With PBEsol on HSE06 geometries, we obtain for Li on Zn's site next to a vacancy of Zn in wurtzite ZnO in P63mc (charge -1, spin 1, about C1 symmetry, nucleus: Zn with 4 O at 1.94 to 2.00 Å, 5.33 Å from the atom with the most spin) a quadrupole coupling constant of ⁶⁷Zn of 11.7 MHz and a spin-up minus spin-down electron count in the atom's Voronoi cell of 0.012 electrons.